Simulation summary

DFT (PBE) run on GeSiO4 (P63), on the lattice of SnSiO4 finished: wavenumber of the lowest-lying optical phonon at the Brillouin zone centre (negative if imaginary) = 48.08 cm^-1
PBE+D4 run on InS (R3m), on the lattice of InSe finished: wavenumber of the lowest-lying optical phonon at the Brillouin zone centre (negative if imaginary) = 41.66 cm^-1
PET-OMat-S (machine-learned potential) run on CaCoF4 (Cmmm) finished: wavenumber of the lowest-lying optical phonon at the Brillouin zone centre (negative if imaginary) = 34.60 cm^-1
PET-OMat-S (machine-learned potential) run on Ga4PAs3 (Amm2), +3% equibiaxial strain in (001), other strain components zero finished: wavenumber of the lowest-lying optical phonon at the Brillouin zone centre (negative if imaginary) = 62.56 cm^-1
DFT (PBEsol) run on ZnTe (zinc telluride) (P6_422), biaxially strained by +2.25% in the (0001) plane finished: wavenumber of the lowest-lying optical phonon at the Brillouin zone centre (negative if imaginary) = 50.15 cm^-1
DFT (PBE) run on GeSi3 (P3m1), -1.5% biaxial strain in the (0001) plane finished: wavenumber of the lowest-lying optical phonon at the Brillouin zone centre (negative if imaginary) = 86.24 cm^-1
DFT (PBE) run on SnGe3 (P-4m2), biaxially strained by +2% in the (100) plane finished: wavenumber of the lowest-lying optical phonon at the Brillouin zone centre (negative if imaginary) = 61.98 cm^-1
SevenNet-0 (machine-learned potential) run on YLuO3 (P-3m1) finished: wavenumber of the lowest-lying optical phonon at the Brillouin zone centre (negative if imaginary) = 61.46 cm^-1